Calculated properties

Sc2AlB2 in Cmmm
functional: r2SCAN
bulk modulus: 128 GPa

elpasolite Cs2NaBiF6
functional: r2SCAN
bulk modulus: 37 GPa

NaTiVO4 in P21/m
functional: r2SCAN
bulk modulus: 84 GPa

RbBr3 in Pnma, no. 62
functional: r2SCAN+rVV10
bulk modulus: 14 GPa

Ca2AlSbO6 in Fm-3m
functional: PBE
bulk modulus: 162 GPa

Li2MnSiO4 in I-42m, no. 121
functional: r2SCAN
bulk modulus: 100 GPa

TiRe2Os in F-43m, no. 216, no spin
functional: r2SCAN
bulk modulus: 313 GPa

ZrPd2Si2 in I4/mmm, no spin
functional: PBE
bulk modulus: 161 GPa

D019 YAl3
functional: PBE
bulk modulus: 71 GPa

NbV5Ge2C in Amm2
functional: r2SCAN
bulk modulus: 192 GPa

GdAg2In in Fm-3m
functional: r2SCAN
bulk modulus: 83 GPa

SrRu2As2 in I4/mmm, no. 139
functional: PBE
bulk modulus: 77 GPa